DFT results

| formula | symmetry | case | method | remark | result |
|---|---|---|---|---|---|
| Au | Fm-3m | free-standing 0.56 nm diameter [111] nanowire, 10 atoms per repeat, 300 K, current along the wire | DFT-r2SCAN | not checked against measurements; partly reconstructed from the ideal cut | conductance in the ballistic limit (Fermi energy shifted by -0.2 eV) 2.96 G₀; conductance in the ballistic limit (Fermi energy shifted by -0.1 eV) 3.00 G₀; conductance in the ballistic limit (Fermi energy shifted by +0.1 eV) 3.00 G₀; conductance in the ballistic limit (Fermi energy shifted by +0.2 eV) 2.95 G₀ |
| low quartz (SiO2) | - | substitutional Pb impurity at the Si site (PbSi), lowest-energy configuration for each charge state | DFT-r2SCAN | a doubtful state; not checked against measurements | lowest principal value of the force dipole tensor at defect charge q = -2, Fermi level at the top of the valence band (positive when it dilates the crystal) 0.4 eV; intermediate principal component of the defect elastic dipole in charge state -2, Fermi energy at the valence-band maximum, positive for a defect that expands the host 5.8 eV; maximum principal elastic dipole, charge -2, E_F − E_VBM = 0 (positive for expansion) 13.0 eV |
| amorphous In-Ga-Zn oxide (In:Ga:Zn = 2:1:3) | - | In atom (bonded to 5 O and 1 H; to 6 O without the defect; 2.25 Å from the defect) at an O vacancy holding two H (charge +2; as one H on metal and a hydroxyl; the missing O was bonded to 1 In and 2 Zn; nearest metals Zn at 1.9 Å, In at 2.2 Å, Zn at 2.4 Å, In at 3.1 Å and Zn at 3.6 Å) | DFT-r2SCAN | such values missed their lab check, which had only other elements; a learned potential made the glass | ¹¹⁵In NQCC (C_Q) -304 MHz; EFG asymmetry parameter η 0.64 |
| bare W(110) | - | reaction Hhfac → hfac* + H* (by O-H scission; Hhfac = hexafluoroacetylacetone (enol)), 1.13 nm² cell, gas at 10 Pa | transition-state theory on optB88-vdW//r2SCAN+rVV10 | r2SCAN+rVV10 missed its lab check on sticking probabilities | Arrhenius activation energy at 250 °C, relative to the adsorbed state 0.79 eV; log10 of the forward rate constant from the adsorbed state (s⁻¹) at 250 °C 6.0; log10(k_−1/s⁻¹) for the reverse step at 250 °C -7.3; log10 of the reactive uptake coefficient at 250 °C 0.0 |
| Ta3AlC2 MAX phase | - | structure optimized with r2SCAN | LAK + Boltzmann transport with a constant relaxation time | the same calculation in r2SCAN missed its lab check on Hall coefficients for a constant mean free path | low-field ordinary Hall constant at 295 K for a field applied along the a direction (positive if hole-like) 3.29 ×10⁻¹⁰ m³/C; initial slope dρ_H/dB of the ordinary Hall resistivity at 295 K for B ∥ c (negative if electron-like) -59.2 ×10⁻¹⁰ m³/C; directional mean of the ordinary Hall coefficient for ω_cτ ≪ 1 at 295 K (R_H < 0 for electrons) -17.5 ×10⁻¹⁰ m³/C |
| La in place of Hf at the 180° domain wall on (110) in polar orthorhombic (Pca21) Hf0.5Zr0.5O2 | - | with the tetragonal pattern reversed and the polar layers in register, cations ordered in planes that alternate along c, charge -1, defect at (0, 0, 0) of the non-polar parent's cell, one defect per 74 Å² of wall | r2SCAN on r2SCAN+rVV10 geometries | not checked against measurements; the wall slides freely from some places; the wall is held partway through a step, so it depends on the defects' spacing; uncorrected for its images' field, which can attract the wall | binding energy of the defect to the domain wall, positive for attraction 0.114 eV |
| 4H-SiC | - | complex of a substitutional B impurity at the C site and a substitutional F impurity at the C site (BC–FC), 4H polytype, charge state +2, point group Cs | RPBE at r2SCAN's lattice | - | ⟨d(B–Si)⟩ over 3 Si neighbors of the defect B 1.888 angstrom; F-Si bond distance at the defect site 1.925 angstrom |
| amorphous Si3N4 surface with 4.3 NH2 nm⁻² and 4.3 NH nm⁻² | - | reaction [CHO2]* + HfCl4 → Cl* + [CHO2]HfCl3 at a full inhibitor layer of HCOOH (bound by HCOOH + NH2* → CHO2* + NH3; 4.3 per nm²), less one molecule per cell,, simulation cell cross-section 1.16 nm² | r2SCAN+rVV10 | not checked against measurements; its edge-sharing tetrahedra may be unusually reactive; one patch of a glass that a learned potential made; the slab has a lower form | ΔE, separated reactants → adsorbed products -0.84 eV; overall reaction energy, separated reactants to separated products 0.28 eV |
| monoclinic HfO2 | P21/c | substitutional N impurity at the O site (NO), at the O site with 4 Hf neighbors (average distance 2.20 Å), spin moment 1 μB in the 0 charge state and 0 μB in the -1 charge state, with the 0 charge state in a metastable structure | DFT-HSE06 | one charge is never the lowest (negative U); such energies were too low in their lab check | vertical optical emission energy, conduction band to defect, charge 0 before capture 2.97 eV; vertical photoionization energy for electron emission from charge state -1 5.36 eV |
| Si | - | substitutional Ru impurity (RuSi), charge state q = 0 | r2SCAN + T-matrix | not checked against measurements | ν_res for phonon scattering 2.9 THz |
| the gas-phase dissociative ionization e⁻ + MnH → Mn + H⁺ + 2 e⁻ | - | - | r2SCAN-D4//ωB97X-D3(BJ) | not checked against measurements; a ground state's spin is unsure | 0 K thermochemical threshold energy 15.63 eV |
| an adatom of Ru on free-standing monolayer 2H-WSe2 | - | - | dielectric-dependent range-separated hybrid r2SCAN | - | stable charge state at midgap Fermi level 0.00 e; maximum stable defect charge q_max 1 e; lowest accessible stable charge state q -1 e |
| neutral Mn atom interacting with a neutral Pt atom in vacuum | - | lowest electronic state found, head-on collision, vs. center-of-mass energy | scalar-relativistic r2SCAN | not checked against measurements; lacks spin-orbit coupling, which matters here | classical turning point at 1 eV 1.710 angstrom; classical turning point at 3 eV 1.647 angstrom; classical turning point at 10 eV 1.508 angstrom; classical turning point at 30 eV 1.316 angstrom; classical turning point at 100 eV 1.074 angstrom |
| aluminum acetylacetonate species Al(acac)(CH3) on Ru(0001) | - | acac: acetylacetonate | rev-vdW-DF2 | - | largest C-O bond length inside the adsorbate 1.43 angstrom |
| monoclinic ZrO2 | - | substitutional Cu impurity at the Zr site (CuZr), charge +1, spin 1, about C1 symmetry, nucleus: Cu with 4 O at 1.80 to 1.84 Å, part of the defect, 1.84 Å from the atom with the most spin | r2SCAN on HSE06 geometries | not checked against measurements; a lower, rearranged state exists | C_Q(⁶³Cu) 76.1 MHz |
| gas-phase dissociative ionization e⁻ + Mg(tBu)Cl → MgCl + tBu⁺ + 2 e⁻ | - | - | ωB97M-V//ωB97X-D3(BJ) | not checked against measurements | 0 K thermochemical threshold energy 8.72 eV |